{"formula": "SrCaSb2As2", "sg": "#6", "case": "Sb-121 Mossbauer data", "xc": "r2SCAN+rVV10", "average Mössbauer isomer shift (IS) referenced to InSb [mm/s]": -1.28}
{"formula": "Am8Sb3O8", "sg": "#12", "case": "Sb-121 Mossbauer data", "xc": "r²SCAN", "average Mössbauer isomer shift (IS) referenced to InSb [mm/s]": 0.12}
{"formula": "Ca3InSb3", "sg": "#62", "case": "Sb-121 Mossbauer data", "xc": "r2SCAN+rVV10", "average Mössbauer isomer shift (IS) referenced to InSb [mm/s]": 0.89}
{"formula": "NdSb2 (neodymium diantimonide)", "sg": "#64", "case": "Sb-121 Mossbauer data", "xc": "r2SCAN+rVV10", "average Mössbauer isomer shift (IS) referenced to InSb [mm/s]": -0.46}
{"formula": "BaLaSb2Te6", "sg": "#14", "case": "Sb-121 Mossbauer data", "xc": "r2SCAN+rVV10", "average Mössbauer isomer shift (IS) referenced to InSb [mm/s]": -5.74}
{"formula": "K2Sb4S7", "sg": "#15", "case": "Sb-121 Mossbauer data", "xc": "r2SCAN+rVV10", "average Mössbauer isomer shift (IS) referenced to InSb [mm/s]": -4.52}
{"formula": "Sr2Au4GeSb3", "sg": "#115", "case": "Sb-121 Mossbauer data", "xc": "r2SCAN+rVV10", "average Mössbauer isomer shift (IS) referenced to InSb [mm/s]": 0.25}
{"formula": "Ca2IrPd3Sb4", "sg": "#115", "case": "Sb-121 Mossbauer data", "xc": "r²SCAN", "average Mössbauer isomer shift (IS) referenced to InSb [mm/s]": 0.53}
{"formula": "K6Na3GaSb4", "sg": "#194", "case": "Sb-121 Mossbauer data", "xc": "r2SCAN+rVV10", "average Mössbauer isomer shift (IS) referenced to InSb [mm/s]": 0.96}
{"formula": "Sc6Sb5Se", "sg": "C2/m", "case": "121Sb Mössbauer spectrum", "xc": "r²SCAN", "average Mössbauer isomer shift (IS) referenced to InSb [mm/s]": 1.39}
{"formula": "RuSb4", "sg": "#15", "case": "Sb-121 Mossbauer data", "xc": "r2SCAN+rVV10", "average Mössbauer isomer shift (IS) referenced to InSb [mm/s]": -0.49}
{"formula": "CaLa2Rh4Sb3", "sg": "#115", "case": "Sb-121 Mossbauer data", "xc": "r²SCAN", "average Mössbauer isomer shift (IS) referenced to InSb [mm/s]": 2.18}